Computed values

Q: What does r2SCAN+rVV10 give for the reaction [C2H3O2]* + HfCl4 → Cl* + [C2H3O2]HfCl3* at a full inhibitor layer of acetic acid (bound by AcOH → C2H3O2* + ½ H2; 7.6 per nm²) on clean Ru(0001) surface (lateral cell area: 1.57 nm²)?
A: The Bader net atomic charge of the reacting Ru at the saddle point is 0.08 e, the Bader net atomic charge of the reacting O at the saddle point is -1.24 e, the Bader net atomic charge of the reacting Hf at the saddle point is 2.48 e and the Bader net atomic charge of the reacting Cl at the saddle point is -0.58 e.